At the PET-MAD-S 1.6 (machine-learned potential) level, Pb5SnS5Se (P3m1) shows a lowest optical phonon at the zone centre (negative if imaginary) of 24.94 cm⁻¹.